Simulation summary

β-Si$_{3}$N$_{4}$, carbon interstitial (C$_{\mathrm{i}}$), charge 0, Cs symmetry | DFT-r2SCAN | C-N bond distance at the defect site: 1.405 Å | net μ$_{spin}$: 2 Bohr magnetons